Calculated properties

Within r²SCAN, HgAsP (Pna21) is found to have a bulk modulus B_0 of 50 GPa.
Within r²SCAN, Pt3Ge2 (Pnma) is found to have a bulk modulus B_0 of 186 GPa.